* indium gallium oxide (amorphous, 3 In per 1 Ga), In atom (bonded to 6 O; 3.50 Å from the defect) at an O vacancy holding two H (charge +2; as one H on metal and a hydroxyl; the missing O was bonded to 2 In and 2 Ga; nearest metals Ga at 1.8 Å, In at 2.4 Å, Ga at 2.4 Å, In at 2.4 Å and Ga at 3.4 Å): HSE06 on r²SCAN geometries (remark: such values missed their lab check, which had only other elements; a learned potential made the glass) ¹¹⁵In NQCC (C_Q) 106 MHz
* amorphous In-Ga-Zn oxide (In:Ga:Zn = 10:1:1), In atom (bonded to 6 O; 2.83 Å from the defect) at an O vacancy holding two H (charge +2; as one H on metal and a hydroxyl; the missing O was bonded to 2 Ga and 1 Zn; nearest metals Ga at 1.8 Å, Zn at 1.9 Å, Ga at 2.8 Å, Ga at 3.2 Å and In at 3.5 Å): LAK on r²SCAN geometries (remark: such values missed their lab check, which had only other elements; a learned potential made the glass) ¹¹⁵In NQCC (C_Q) 270 MHz
* indium gallium oxide (amorphous, 2 In per 1 Ga), In atom (with a share of the trapped electrons; neighbours O at 2.10, 2.18 and 2.40 Å; H at 2.11 Å; nearest metal In at 2.82 Å; 1.4 Å from the defect) at an O vacancy with one H 2.6 Å away (charge -1; as H on metal; the missing O was bonded to 2 In and 1 Ga; the metals nearest to the vacant site are In at 1.4 Å, In at 1.9 Å, Ga at 2.2 Å, In at 3.4 Å and In at 3.4 Å): HSE06 on r²SCAN geometries (remark: such values missed their lab check, which had only other elements; a learned potential made the glass; metals trap two of the electrons, and in HSE06 such forms are almost never as stable as charge +1) ¹¹⁵In NQCC (C_Q) -370 MHz, electric field gradient asymmetry parameter 0.52
* indium zinc oxide (amorphous, 1 In per 5 Zn), In atom (bonded to 6 O; 3.86 Å from the defect) at two interstitial H from a split H2 (charge 0; as one H on metal and a hydroxyl; the metals nearest to either H are Zn at 1.7 Å, Zn at 1.7 Å, Zn at 2.3 Å, Zn at 2.4 Å and Zn at 2.6 Å): LAK on r²SCAN geometries (remark: such values missed their lab check, which had only other elements; a learned potential made the glass) ¹¹⁵In NQCC (C_Q) 145 MHz